Computed values

With r²SCAN, we obtain for stannite CuZn2GaSe4 a max. principal κ_L (300 K, BTE, r2SCAN) of 10.00 W/m·K.

Calculations on BaGeTeO6 in P312 with r²SCAN yield a max. principal κ_L (300 K, BTE, r2SCAN) of 10.10 W/m·K.

With r²SCAN, we obtain for Cd3Zr2O7 in Cmc21 a max. principal κ_L (300 K, BTE, r2SCAN) of 2.28 W/m·K.

Calculations on magnesium chromate(VI) in Cmcm with r²SCAN yield a max. principal κ_L (300 K, BTE, r2SCAN) of 13.33 W/m·K and a proportion of κ_lat remaining with grain-boundary scattering in 50 nm grains at 300 K (r²SCAN meta-GGA) of 63.3 %.

With r²SCAN, we obtain for PrZnSbO in P4/nmm a max. principal κ_L (300 K, BTE, r2SCAN) of 4.43 W/m·K.

Calculations on LiSrSbS3 in P21/c with r²SCAN yield a max. principal κ_L (300 K, BTE, r2SCAN) of 1.59 W/m·K.

Calculations on K2HgSnTe4 in I-42m with r2SCAN+rVV10 yield a max. principal κ_L (300 K, BTE, r2SCAN) of 1.11 W/m·K.

Calculations on 10H-zinc(II) sulfide with r²SCAN yield a max. principal κ_L (300 K, BTE, r2SCAN) of 30.48 W/m·K.